First-principles data

trigonal IrRuKO₆ [P312] was studied in DFT (r2SCAN), where its net magnetization equals 0.0 μ_B/atom.
Within r2SCAN+U, monoclinic VO₂ [C2/c] is found to have a C46 of 2.6 GPa.
Within r2SCAN+rVV10, Cs4KCuSb2 [R-3m] is found to have a mean atoms-in-molecules (AIM) basin volume for Cs of 41.0 Å3, a mean atoms-in-molecules (AIM) basin volume for K of 27.1 Å3, a mean atoms-in-molecules (AIM) basin volume for Cu of 25.6 Å3 and a mean atoms-in-molecules (AIM) basin volume for Sb of 60.8 Å3.
Within DFT (r2SCAN), monoclinic PaKRb₂O₄ [P2/m] is found to have an electron effective mass of 4.10 m₀.